First-principles data

Q: What does r2SCAN give for Li2Th(AsO4)2 (P2_1/c, #14)?
A: The average volume of lithium atoms by Bader partitioning is 3.3 Å³, the average volume of thorium atoms by Bader partitioning is 17.0 Å³, the average volume of arsenic atoms by Bader partitioning is 7.8 Å³ and the average volume of oxygen atoms by Bader partitioning is 16.1 Å³.

Q: What does r2SCAN give for Mg2ZrRh4Ge (P4/mmm)?
A: The shear elastic modulus is 68.7 GPa, the elastic modulus (E) is 182 GPa, the Poisson's ratio ν is 0.32, the calculated density is 8.65 g/cc, the modulus of hydrostatic compression is 171 GPa and the universal anisotropy index (5G_V/GR + KV/KR − 6) is 0.49.